DFT results

We ran HSE06 hybrid DFT on BaCaGa4O8 in Imm2 and found that its calculated band gap E$_{g}$ is 4.9 eV.

We ran HSE06 hybrid DFT on Cd$_{3}$PrP$_{3}$ in P6$_{3}$/mmc, no. 194 (remark: 4f levels left out) and found that its calculated band gap E$_{g}$ is 1.0 eV.

When LaZnPO in P4/nmm is calculated with HSE06 hybrid DFT, the calculated band gap E$_{g}$ is 1.5 eV. In the lab, it shows a band gap of 1.5 eV (approximate).

When LaNaTe$_{2}$ in P2$_{1}$/m, no. 11 is calculated with r2SCAN meta-GGA, the calculated band gap E$_{g}$ is 1.8 eV.